Calculated properties

Compound, Symmetry, Case, Method, Result
PrInTe2, R-3m, (0001) surface, r2SCAN meta-GGA, adsorption energy of OOH by r2SCAN 3.72 eV
Ga2Ti5N3, R-3m, -, r2SCAN meta-GGA, elongation of the equilibrium shape 1.43; flatness of the equilibrium shape 1; share of the equilibrium shape on its main form of face 45 %; mean surface energy of the equilibrium shape 1.924 J/m²; formation energy of a 5 nm particle -1.251 eV per atom; sphericity of the equilibrium shape 0.91